Simulation summary

Crystal	Symmetry	lab value	Method	Remark	Result
BaLaMgSbO6	P2_1/m, monoclinic	-	r2SCAN	-	E_f -2.8 eV/atom
ordered Hf0.5Ti0.5O2	I4_1/a, tetragonal	-	r2SCAN	-	r2SCAN-calculated ε_inf 5.32
Ag2Cu7O8	C2/m	-	r2SCAN	the magnetic order is undecided	maximum on-site magnetic moment 0.58 Bohr magnetons; magnetization 0.00 T; magnitude of the spin polarization at the Fermi level 0.0 %
LiLaSe2	R-3m, rhombohedral	-	r2SCAN	-	density 4.83 g/cc; decomposition energy (negative if stable) 32 meV/atom; E_coh per atom 4.61 eV/atom
Ba3Ni2O4(PO4)2	C2/m, monoclinic	-	r2SCAN+U	-	volume per atom 14 A^3/atom
CsTl3(CO3)Cl2	Pm, monoclinic	-	r2SCAN+rVV10	-	E_f -1.4 eV/atom
Rb2ThF6	P-62m, hexagonal	-	HSE06	-	calculated energy gap 8.7 eV
iron trifluoride	P6/mmm, hexagonal	-	r2SCAN+U, by a search for non-collinear orders	-	net magnetic moment (non-collinear calculation) 0.00 μB per formula unit
LiCuAl2Se4	I-4, tetragonal	-	r2SCAN+rVV10	-	E_f -1.0 eV/atom
copper manganite	Imma, orthorhombic	-	r2SCAN+U	-	maximum on-site magnetic moment 3.97 Bohr magnetons; magnetization 1.09 T; magnetic energy difference ΔE = E_other − E_FM (lowest-energy other order) 25 meV per magnetic atom
Rb3MoBr6	P6_322, hexagonal	-	r2SCAN+rVV10	-	density 3.19 g/cc; decomposition energy (negative if stable) 86 meV/atom; E_coh per atom 3.19 eV/atom; total density of states (TDOS) at E_F 0.00 per eV per atom
CsIrSe2	R-3m, rhombohedral	-	PBE	-	magnetization M 0.0 μB/atom
Sc3Al2N4	P3m1, trigonal	-	r2SCAN	-	volume per atom 12 A^3/atom
K2Cu2Zr3Se8	C2/m, monoclinic	-	PBE	-	E_f -1.2 eV/atom
LaIrI	P-3m1, trigonal	-	r2SCAN+rVV10	-	single-layer E_vac − E_VBM (E_vac − E_F for a metal) 4.71 eV; work function difference ΔΦ between the two faces of a free-standing layer 0.00 eV; calculated ΔE_g (free-standing 1L − bulk) 0.00 eV; areal magnetization of an isolated monolayer 0 μB per nm²; exfoliation energy per unit area 13.6 meV/Å^2
Ca3Ga2P4	Pnnm	-	r2SCAN	-	volume per atom 22 A^3/atom
InAlSe3	R3m, rhombohedral	-	HSE06	-	calculated E_g^dir 1.84 eV
calcium magnesium orthosilicate olivine	-	-	DD-r2SCANH	-	DD-r2SCANH minimum direct gap minus fundamental gap 0.00 eV
Sr4MnO5	I4/m, tetragonal	-	r2SCAN+U	-	maximum on-site magnetic moment 4.38 Bohr magnetons; magnetization 0.00 T; magnetic energy difference ΔE = E_other − E_FM (lowest-energy other order) -6.1 meV per magnetic atom
LiBaAgS2	I-4m2, tetragonal	-	an optimally tuned hybrid with spin-orbit coupling	-	calculated energy gap 2.8 eV
Y2Tc2O7	Fd-3m, cubic	-	r2SCAN	-	E_f -2.7 eV/atom
MnCoSn4	I422, tetragonal	-	r2SCAN	-	density 8.38 g/cc; E_coh per atom 3.44 eV/atom; total density of states (TDOS) at E_F 0.26 per eV per atom
Ni2Mn3O6	C2	-	r2SCAN+U	-	E_f -1.7 eV/atom
V7Cr2B2C7	Cmmm	-	PBE	-	magnetization M 0.0 μB/atom
ferric titanate	Cmcm, orthorhombic	formation enthalpy = -1753.5 kJ/mol, or -2.2717 eV/atom (pseudobrookite, 298 K)	PBE	-	E_f -1.9 eV/atom
Th4Ni3Ir	Pmc2_1, orthorhombic	-	r2SCAN	-	magnetization M 0.0 μB/atom
LiCaSb	F-43m, cubic	-	r2SCAN+rVV10	-	magnetization M 0.0 μB/atom
RbAuSe2	P4/mbm, tetragonal	-	HSEsol	-	calculated E_g^dir 2.16 eV; density 6.28 g/cc; decomposition energy (negative if stable) -34 meV/atom
potassium nonahydridorhenate(VII)	R32, rhombohedral	K2ReH9 (P-62m): density = 3.07 g/cm³ (single crystal, observed density)	r2SCAN	-	density 2.65 g/cc; decomposition energy (negative if stable) 20 meV/atom; E_coh per atom 2.83 eV/atom
Li2BaSnS4	I-42m, tetragonal	-	PBE	-	magnetization M 0.0 μB/atom
Mo3Ru2B2C2	R3m, rhombohedral	-	r2SCAN	-	volume per atom 11 A^3/atom
CrThRuO6	P-31c, trigonal	-	r2SCAN+rVV10	-	calculated E_g^dir 0.88 eV